transition-state theory on HSE06-D3(BJ)//r2SCAN+rVV10 predicts that the reaction O-H* + LaCp3 → O-La(C5H5)2* + CpH (LaCp3 = tris(cyclopentadienyl)lanthanum) on amorphous SiO$_{2}$ film surface with an areal OH density of 4.1/nm² (1.45 nm² cell, gas at 10 Pa) (remark: r2SCAN+rVV10 missed its lab check on sticking probabilities; one patch of a glass that a learned potential made; the slab has a lower form) has a common logarithm of the net per-site reaction rate in s⁻¹ at 150 °C, competition from other reactions ignored of 4.0, a common logarithm of the net per-site reaction rate in s⁻¹ at 250 °C, competition from other reactions ignored of 4.1, a common logarithm of the net per-site reaction rate in s⁻¹ at 350 °C, competition from other reactions ignored of 4.0 and a common logarithm of the net per-site reaction rate in s⁻¹ at 450 °C, competition from other reactions ignored of 3.8.
r2SCAN gives an O atom (neighbours In at 2.15 Å (which has 5 O), In at 2.18 Å (5 O), Zn at 2.21 Å (5 O), In at 2.32 Å (5 O), In at 2.58 Å (6 O); 2.78 Å from the defect) at an O vacancy (charge +1; the missing O was bonded to 2 In and 2 Zn; nearest metals Zn at 1.7 Å, In at 2.1 Å, In at 2.2 Å, Zn at 2.9 Å and Zn at 3.4 Å) in amorphous phase of In-Ga-Zn-O with 5:1:3 cation stoichiometry (remark: not checked against measurements; a learned potential made the glass; the structure isn't a minimum in HSE06; it may ionize in a larger cell; this form is never the stable one in HSE06) an isotropic ¹⁷O hyperfine constant a$_{iso}$ of -47.3 MHz, a ¹⁷O hyperfine principal value (smallest in magnitude) of -37.4 MHz, an intermediate-magnitude principal value of the ¹⁷O hyperfine tensor of -37.8 MHz and a largest-magnitude ¹⁷O A-tensor principal component of -66.8 MHz.